Computed values

1. CdNi2O4 [Fd-3m, no. 227], ferromagnetic: WC (remark: doubtful: it includes the strain energy of another functional's geometry) formation energy -0.95 eV per atom
2. GeSi3Ta2 [F222, no. 22]: DFT (r2SCAN) formation energy 0.30 eV per atom
3. BaS2Sn [R-3m, no. 166]: DFT (LDA) formation energy -1.31 eV per atom
4. Sb2CoNiO6 [P4mm]: DFT (PBE) (remark: doubtful: it includes the strain energy of another functional's geometry) formation energy -0.96 eV per atom